Computed values

| Compound | Symmetry | Case | Method | Result |
|---|---|---|---|---|
| Au2Bi | I4/mmm | - | DFT (r2SCAN) | mean Bader basin volume V_Bader of Au 21.1 Å3; mean Bader basin volume V_Bader of Bi 22.7 Å3 |
| MnGe2O6 | C2/c | - | r²SCAN+U | maximum integrated spin magnetization within an atomic sphere 2.52 μ_B |
| monoclinic Sr4Ir3C5 | C2/m, #12 | - | DFT (r2SCAN) | elastic tensor component C44 33.0 GPa; elastic tensor component C55 63.8 GPa; elastic tensor component C66 14.9 GPa; elastic tensor component C15 -14.7 GPa; elastic tensor component C25 -2.2 GPa; elastic tensor component C35 -18.1 GPa |
| tetragonal TiRhPtGa | I-4m2, #119 | - | DFT (r2SCAN) | L* 78; CIE 1976 a* coordinate -1; color parameter b* 0.00; C* value in CIELAB color space 1 |
| PbBiBS4 | P21 | - | r²SCAN+rVV10 | valence-band separation Ev1 − Ev2 0.04 eV |
| orthorhombic Cu2F3 | Imm2, #44 | - | r²SCAN+U | imaginary part of the interband dielectric function at 0.5 eV 0.28; imaginary part of the interband dielectric function at 0.75 eV 0.00; imaginary part of the interband dielectric function at 1 eV 0.00; imaginary part of the interband dielectric function at 1.25 eV 0.01; imaginary part of the interband dielectric function at 1.5 eV 0.04; imaginary part of the interband dielectric function at 2 eV 1.1 |
| orthorhombic Gd3InO6 | Cmc21, #36 | - | DFT (r2SCAN) | B/G 2.36; P-wave velocity VP 5.19 km s⁻¹; transverse sound velocity 2.70 km s⁻¹; average speed of sound 3.02 km s⁻¹; Debye temperature (ΘD) 370 K; lower limit of lattice thermal conductivity 1.0 W/mK |
| YbSn3 | Pm-3m | 119Sn Mössbauer spectrum | DFT (r2SCAN) | Sn isomer shift δ (vs. CaSnO3 or SnO2) 2.51 mm/s; ΔEQ(Sn) -1.19 mm/s; Vzz(Sn) 14.3 ×10²¹ V/m²; quadrupole asymmetry parameter for tin 0.00 |
| trigonal InGaAl2Cl8 | P-3m1, #164 | - | r²SCAN with spin–orbit coupling | valence-band spin splitting Δv 0.00 meV; VB spin-splitting coefficient α 0.00 eV Å; spin splitting ΔCB 0.00 meV; spin-splitting strength α in the conduction band 0.00 eV Å |
| orthorhombic YCmZr2O7 | Imma, #74 | - | r²SCAN shifted to the HSE06 gap | photon energy at which the direct absorption coefficient reaches 1 μm⁻¹ 4.77 eV; theoretical absorption onset energy minus bandgap 0.69 eV; photon energy at which the direct absorption coefficient reaches 10 μm⁻¹ 6.10 eV; α at 589 nm (direct transitions only) 0.00 per μm; ideal PCE at 0.5 μm absorber thickness (direct transitions only) 0.0 % |
| monoclinic Rb2CeScS4 | P2/m, #10 | - | r²SCAN+rVV10 | cell volume per atom 27 A^3/atom |
| orthorhombic Ba6Mg7H26 | Immm, #71 | - | hybrid DFT (HSE06) | theoretical smallest direct band-gap energy Eg,dir 4.32 eV; theoretical fundamental gap including spin–orbit effects 3.99 eV |
| monoclinic PdPt3Au | C2/m, #12 | - | DFT (r2SCAN) | reflectivity (450 nm) 68 %; reflectivity (550 nm) 75 %; reflectivity (633 nm) 79 %; reflectivity (650 nm) 80 % |
| stranskiite (CuZn2(AsO4)2) | - | - | DFT (r2SCAN) | maximum integrated spin magnetization within an atomic sphere 0.69 μ_B |
| triclinic C11H11IN4O | P-1, #2 | - | r²SCAN+rVV10 | effective mass of electrons 9.60 m_0 |
| orthorhombic MgPt3Cu2 | Cmmm, #65 | - | DFT (r2SCAN) | L* 80; CIE 1976 a* coordinate 3; color parameter b* 2; C* value in CIELAB color space 3 |